amorphous In-Ga-Zn oxide (In:Ga:Zn = 2:1:1), In atom (bonded to 6 O; 3.97 Å from the defect) at an O vacancy (charge 0; the missing O was bonded to 1 In, 1 Ga and 1 Zn; nearest metals Zn at 1.5 Å, Ga at 1.7 Å, In at 2.1 Å, Ga at 2.9 Å and Zn at 3.5 Å) by LAK on r2SCAN geometries (remark: such values missed their lab check, which had only other elements; a learned potential made the glass) -> ¹¹⁵In C_Q 208 MHz
Si(001)-(2×1):H, reaction GeH4(g) + H* → GeH3* + H2(g) (exchange with a surface group; the molecule's Ge atom gives one of its own H atoms to the leaving group, and takes the surface's) at a surface Si atom, 2.36 nm² cell by r2SCAN+rVV10 -> d(Ge-Si) of the new bond, product 2.37 Å, d(Ge-H) of the new bond, product 1.53 Å
gaseous AsCl2(NHMe), name: dichloro(methylamino)arsine by ωB97M-V//ωB97X-D3(BJ) -> As 4p contribution to the orbital occupied by the extra electron at the optimized anion geometry 71 %, N 2p contribution to the orbital occupied by the extra electron at the optimized anion geometry 14 %, Cl 3p contribution to the orbital occupied by the extra electron at the optimized anion geometry 11 %, root-mean-square radius of the excess electron's orbital at the optimized anion geometry 1.8 Å
gas-phase dissociative electron attachment e⁻ + Zr(vinyl)Cl3 → Zr(vinyl)Cl2⁻ (rearranged) + Cl by CCSD(T)//ωB97X-D3(BJ) (remark: not checked against measurements) -> thermochemical threshold E_th(0 K) 2.55 eV
pristine Ru(0001), reaction AlMe3 → AlMe2* + Me* (AlMe3 = trimethylaluminium) at a full inhibitor layer of (dimethylamino)trimethylsilane (bound by SiMe3(NMe2) → SiC5H14N* + ½ H2; 1.9 per nm²), less one molecule per cell,, 1.57 nm² cell by optB88-vdW//r2SCAN+rVV10 (remark: not checked against measurements) -> ΔE_rxn (separated reactants → adsorbed products) -1.83 eV
CpH on the Al/Rh-terminated RhAl(110) surface by rev-vdW-DF2 -> change in zero-point energy upon adsorption 0.04 eV, Bader charge on the adsorbate (net) -0.36 e, ΔΦ_ads at an area of 1.01 nm² per adsorbate -0.89 eV, largest harmonic frequency of the adsorbed species 3089 cm⁻¹
amorphous SiO2 with 4.1 OH/nm², reaction O-[C4H12NSi]* + CoCp2 → O-Co(C5H5)* + [C4H12NSi]C5H5 (CoCp2 = bis(cyclopentadienyl)cobalt) at a full inhibitor layer of bis(dimethylamino)dimethylsilane (bound by SiMe2(NMe2)2 + H* → SiC4H12N* + C2H7N; 2.1 per nm²), 1.45 nm² cell by HSE06-D3(BJ)//r2SCAN+rVV10 (remark: not checked against measurements; from a constrained structure, not a true saddle; its electronic state is in doubt; one patch of a glass that a learned potential made; the slab has a lower form) -> transition-state energy relative to the separated reactants 3.26 eV, reaction barrier from the adsorbed state 4.02 eV
the gas-phase dissociative electron attachment e⁻ + Ga(MeCp)Me → GaMe + MeCp⁻ by ωB97M-V//ωB97X-D3(BJ) (remark: not checked against measurements) -> thermochemical threshold E_th(0 K) -0.49 eV
TiAl3 (I4/mmm, No. 139), O hopping between interstitial positions, in the fastest direction, nearly isotropic, under 1 bar each of H2O and H2, as if the solution stayed dilute and no compound formed by r2SCAN + harmonic transition-state theory (remark: not checked against measurements; beyond the dilute limit, so only a formal value) -> log10 P (permeability in atoms/m/s, T = 400 °C) 17.7, log10 P (permeability in atoms/m/s, T = 800 °C) 19.0
GaP (P63mc), extrinsic stacking fault on (0001) by PBEsol on r2SCAN geometries -> potential energy offset for electrons across the fault, cation-face side minus anion-face side 0.015 eV
NH2 adsorbed on an aluminum-terminated γ-TiAl(110) slab by optB88-vdW//rev-vdW-DF2 (remark: the same calculation in rev-vdW-DF2 missed its lab check) -> ΔE_form (ref. NH3(g) and H2(g)) -1.07 eV
cyclo[CH2CH2CHCHCH2CHCHCH]* to cyclo[CH2CHCHCHCH2CHCHCH]* + H* over Al-terminated θ-CuAl2(001) by optB88-vdW//rev-vdW-DF2 (remark: not checked against measurements) -> reaction energy relative to isolated adsorbed species, without coadsorbate interactions 0.23 eV
non-crystalline Ga2O3, Ga atom (with a share of the trapped electrons; neighbours O at 1.88, 1.94 and 1.95 Å; nearest metal Ga at 2.43 Å; 3.97 Å from the defect) at interstitial H (charge -1; as a hydroxyl; nearest metals Ga at 2.4 Å, Ga at 2.4 Å, Ga at 2.5 Å, Ga at 2.8 Å and Ga at 3.2 Å) by r2SCAN ΔSCF (remark: not checked against measurements; a learned potential made the glass; metals trap two of the electrons, and in HSE06 such forms are almost never as stable as charge +1; includes a lasting rearrangement of the glass; without the cell's charged background, about 0.2 eV higher per unit of positive charge) -> Ga 2p chemical shift in binding energy, referenced to the average of all Ga sites in the defect-free film -0.86 eV
rutile GeO2 (P42/mnm, No. 136), complex of a missing O atom and substitutional F on the O site, in its lowest form at each charge by DD-r2SCAN (remark: the pair may not be bound; not checked against measurements) -> relaxation volume in charge state +3 with the Fermi level at the valence band maximum 5.5 Å^3, relaxation volume in charge state +3 with the Fermi level at the conduction band minimum 30.5 Å^3, sensitivity of the defect formation energy to biaxial tensile strain in the (001) plane, charge state +3, electron chemical potential at the VBM -106 meV/%, lowest slope of formation energy vs. tensile strain among defect orientations, uniaxial stress along [100], charge +3, Fermi level at the valence band maximum -32 meV/%, maximum strain derivative of the defect formation energy over orientations, uniaxial tension along [100], charge state +3, Fermi level at the VBM -24 meV/%
pristine MgO (100) facet, surface Mg atom (bonded to 5 O, and to N of the adsorbate; 0.1 Å above the adsorbate-free surface's top heavy atom) beside intact adsorbed HNMe2, coverage 0.71 per nm² by r2SCAN+rVV10 -> smallest bond length d(Mg–O) 2.11 Å, longest Mg-O bond distance 2.21 Å, d(Mg–N_ads) 2.28 Å
gas-phase reaction ZrBr(OMe)3 → Zr(OMe)3 + Br by a collision-limit estimate on PBE0-D3(BJ) (remark: not checked against measurements) -> log10 of the upper-bound first-order rate constant (s⁻¹) in the high-pressure limit at 200 °C -30.0, log10 of the upper-bound first-order rate constant (s⁻¹) in the high-pressure limit at 300 °C -21.6, log10 of the upper-bound first-order rate constant (s⁻¹) in the high-pressure limit at 400 °C -15.7